Calculated properties

Within DFT-PBE, the (0001) surface of ReRu3 (P63/mmc) (4.3 Å film) is found to have a near-Fermi-level density of states (DOS, window half-width ≈ 0.2 eV) of 1.256 states/eV per atom.

the (100) ordered PtGe0.5Si0.5 surface (Pmn21) (3.6 Å film) was studied in DFT-PBE, where its near-Fermi-level density of states (DOS, window half-width ≈ 0.2 eV) equals 0.457 states/eV per atom.

NaCl-type ScSb was studied in DFT-PBE, where its near-Fermi-level density of states (DOS, window half-width ≈ 0.2 eV) equals 0.183 states/eV per atom and its average Fermi velocity equals 6.590 10⁵ m/s.

Cu2CdSn (P-6m2) was studied in DFT-PBEsol, where its near-Fermi-level density of states (DOS, window half-width ≈ 0.2 eV) equals 0.467 states/eV per atom and its average Fermi velocity equals 9.486 10⁵ m/s.

Cu3Se2 (P-421m) was studied in DFT-PBEsol, where its near-Fermi-level density of states (DOS, window half-width ≈ 0.2 eV) equals 0.827 states/eV per atom.

A (110) slab of Li2GaPTe (about 10 Å thick (on the ordered crystal's own axes)) was studied in DFT-r2SCAN (remark: doubtful), where its near-Fermi-level density of states (DOS, window half-width ≈ 0.2 eV) equals 0.255 states/eV per atom.

RuCoAl2 (P4/mmm) was studied in DFT-PBEsol, where its near-Fermi-level density of states (DOS, window half-width ≈ 0.2 eV) equals 0.569 states/eV per atom, its average Fermi velocity equals 3.838 10⁵ m/s, its VRH shear modulus G equals 117.4 GPa, its Young's modulus (Voigt–Reuss–Hill average) equals 295.4 GPa, its C11 equals 321.0 GPa and its C12 equals 135.8 GPa.

the (100) SnSb surface (I-4m2) (11.9 Å film) was studied in DFT-PBEsol (remark: doubtful: the k-mesh, or the interpolation on it, may be too coarse), where its near-Fermi-level density of states (DOS, window half-width ≈ 0.2 eV) equals 0.575 states/eV per atom.

Within rev-vdW-DF2, a (001) slab of AuGa (about 9 Å thick, with In for the outermost Ga) (remark: doubtful) is found to have a near-Fermi-level density of states (DOS, window half-width ≈ 0.2 eV) of 0.382 states/eV per atom.

The (001) surface of CrB-type CaSi (Cmcm) (9.7 Å film) was studied in optB88-vdW (remark: doubtful), where its near-Fermi-level density of states (DOS, window half-width ≈ 0.2 eV) equals 0.262 states/eV per atom.

Within DFT-PBE, the (010) surface of CoAl6 (Immm) (3.8 Å film) is found to have a near-Fermi-level density of states (DOS, window half-width ≈ 0.2 eV) of 0.491 states/eV per atom.

Within DFT-PBEsol, a (111) film of LiZn (about 14 Å thick) is found to have a near-Fermi-level density of states (DOS, window half-width ≈ 0.2 eV) of 0.402 states/eV per atom.

Within DFT-PBE, the (10-10) NiCdSn2 surface (P-3m1) (3.7 Å film) is found to have a near-Fermi-level density of states (DOS, window half-width ≈ 0.2 eV) of 0.753 states/eV per atom.

Within DFT-PBE, the (100) CaGa surface (Cmcm) (5.9 Å film) is found to have a near-Fermi-level density of states (DOS, window half-width ≈ 0.2 eV) of 0.428 states/eV per atom.

the (0001) Ag surface (R-3m) (14.6 Å film) was studied in DFT-PBEsol, where its near-Fermi-level density of states (DOS, window half-width ≈ 0.2 eV) equals 0.305 states/eV per atom.

Within DFT-PBEsol, PtPdAuIn (Pmm2) is found to have a near-Fermi-level density of states (DOS, window half-width ≈ 0.2 eV) of 0.291 states/eV per atom and an average Fermi velocity of 8.256 10⁵ m/s.

Within DFT-PBE, the (110) surface of HfZrN2 (P4/mmm) (6.8 Å film) is found to have a near-Fermi-level density of states (DOS, window half-width ≈ 0.2 eV) of 0.378 states/eV per atom.

NbRu2Ti (Fm-3m) was studied in DFT-PBE (remark: doubtful), where its near-Fermi-level density of states (DOS, window half-width ≈ 0.2 eV) equals 0.831 states/eV per atom.

ZrNbZn2 (Amm2) was studied in optB88-vdW, where its near-Fermi-level density of states (DOS, window half-width ≈ 0.2 eV) equals 1.148 states/eV per atom and its average Fermi velocity equals 2.789 10⁵ m/s.

the (0001) hcp Cu surface (P63/mmc) (8.4 Å film) was studied in PW91, where its near-Fermi-level density of states (DOS, window half-width ≈ 0.2 eV) equals 0.313 states/eV per atom.

the (100) Co2NiSi6 surface (Immm) (5.7 Å film) was studied in DFT-PBE, where its near-Fermi-level density of states (DOS, window half-width ≈ 0.2 eV) equals 0.485 states/eV per atom.

Within DFT (LDA), a sheet of MoReS3Se (Pm) (3 layers) is found to have a near-Fermi-level density of states (DOS, window half-width ≈ 0.2 eV) of 0.533 states/eV per atom.

the (001) MoAlB MAB phase surface (Cmcm) (6.2 Å film) was studied in DFT-PBEsol, where its near-Fermi-level density of states (DOS, window half-width ≈ 0.2 eV) equals 0.677 states/eV per atom.

the (101) phi-AgIn2 surface (I4/mcm) (8.7 Å film) was studied in DFT-PBEsol (remark: doubtful), where its near-Fermi-level density of states (DOS, window half-width ≈ 0.2 eV) equals 0.331 states/eV per atom.

A nanosheet of orthorhombic AgF2 (4 layers) was studied in DFT (LDA), where its near-Fermi-level density of states (DOS, window half-width ≈ 0.2 eV) equals 0.575 states/eV per atom.

Within DFT (LDA), the (001) Ti3CN2 surface (I4/mmm) (19.1 Å film) is found to have a near-Fermi-level density of states (DOS, window half-width ≈ 0.2 eV) of 0.347 states/eV per atom.

CoCu (P-6m2) was studied in DFT-PBEsol, where its near-Fermi-level density of states (DOS, window half-width ≈ 0.2 eV) equals 1.052 states/eV per atom, its average Fermi velocity equals 3.106 10⁵ m/s, its spin polarization near EF equals -67.72 %, its largest atomic spin magnetic moment equals 1.618 μ_B, its VRH shear modulus G equals 74.03 GPa and its Young's modulus (Voigt–Reuss–Hill average) equals 197.8 GPa.

Within DFT (LDA), a sheet of WReS2Te2 (Pm) (2 layers) is found to have a near-Fermi-level density of states (DOS, window half-width ≈ 0.2 eV) of 0.428 states/eV per atom.

ZrSSe (R3m) was studied in PBE+D3(BJ) (remark: doubtful), where its near-Fermi-level density of states (DOS, window half-width ≈ 0.2 eV) equals 0.153 states/eV per atom.

Within r²SCAN+D3(BJ), the (10-10) surface of WMoN2 (P-3m1) (7.3 Å film) is found to have a near-Fermi-level density of states (DOS, window half-width ≈ 0.2 eV) of 0.355 states/eV per atom.

the (100) tetragonal CsO2 surface (6.7 Å film) was studied in optB86b-vdW, where its near-Fermi-level density of states (DOS, window half-width ≈ 0.2 eV) equals 2.330 states/eV per atom.

Within WC, the (110) MoTi surface (Pm-3m) (8.8 Å film) is found to have a near-Fermi-level density of states (DOS, window half-width ≈ 0.2 eV) of 1.173 states/eV per atom.